Computed values

## Rh6In5Ga (#65)
r²SCAN results
ε_1 at 633 nm: 0.63
imaginary part of the dielectric constant at a wavelength of 633 nm: 17

## Sc2MgAg2Au2In (P-4m2)
r²SCAN results
ε_1 at 633 nm: -5.8
imaginary part of the dielectric constant at a wavelength of 633 nm: 10

## SrIr2CuGa4 (#166)
r²SCAN results
ε_1 at 633 nm: -6.5
imaginary part of the dielectric constant at a wavelength of 633 nm: 14

## Sr2Sc2Bi2As (#139)
r2SCAN+rVV10 results
ε_1 at 633 nm: 9.7
imaginary part of the dielectric constant at a wavelength of 633 nm: 11